optB88-vdW//rev-vdW-DF2 gives splitting of Mo(C₂H₅)Br₃* into co-products MoBr₃* and C₂H₅* on the (110) face of molybdenum (remark: the same calculation in rev-vdW-DF2 missed its lab check; a lower path, on which other bonds change too, may exist; no saddle was found on the path; a reactant or product has no intact minimum; further bonds break past the saddle) a peak energy of the proposed reaction pathway with respect to the adsorbed reactant of 0.47 eV.